Calculated properties

LC-ωPBE-D3(BJ)/SMD//B3LYP-D4 gives neutral Si–O bond hydrolysis in Si(OH)3–OSiH3 (SiO2 cluster model) in water (no further explicit waters, etchant at 1 mol/L, an alternative to the lowest path found, direct path with no adduct) (remark: this method missed its lab check) a ΔG‡(25 °C, largest rise from reactants or any earlier minimum) of 145.9 kJ/mol.
DFT-r2SCAN predicts that As_i in gallium monophosphide (ground-state configuration along the migration path) (remark: a rival form or path lies close; not checked against measurements) has a charge-state -1 relaxation volume, Fermi level pinned to the valence band edge of 27.7 Å³ and a trace of the relaxation volume tensor for q = -1, E_F at the CBM of 30.7 Å³.